Calculated properties

amorphous In-Ga-Zn-O (In:Ga:Zn = 1:2:1), In atom (neighbours O at 2.15, 2.15, 2.17, 2.18 and 2.18 Å; nearest metal Zn at 2.90 Å), undefected host, quenched structure no. 4 by r2SCAN (remark: not checked against measurements; a learned potential made the glass) => initial-state In 1s binding-energy shift (relative to its element's mean in the defect-free film) 0.68 eV
gaseous Ga(allyl)Me2 by PBE0-D3(BJ) => shortest Ga-C distance (centre to ligand) 1.960 Å, longest Ga-C distance (centre to ligand) 3.221 Å, intrinsic atomic orbital charge on the central Ga 0.92 e, Bader charge on the central Ga 1.31 e
gas-phase reaction Si(NMe2)3(acac) → Si(NMe2)3 + acac, acac: acetylacetonato by ωB97M(2)//PBE0-D3(BJ) (remark: not checked against measurements) => bond dissociation enthalpy at 298 K 429.0 kJ/mol
Sc_Al + O_N complex at the (21-30)-plane 180° domain wall in wurtzite AlN, IDB* inversion domain boundary, kinks every 2½ unit cells, wall step by motion of these kinks, defect charge +1, positions (0.333, 0.667, 0) and (-0.333, 0.333, 0) in units of the nonpolar parent's lattice vectors, 1 defect per 82 Å² of wall by r²SCAN+rVV10 (remark: not checked against measurements; uncorrected for its images' field, which can attract the wall) => binding energy to the wall (positive if they attract) 0.185 eV, size of its energy difference between the two domains 0.000 eV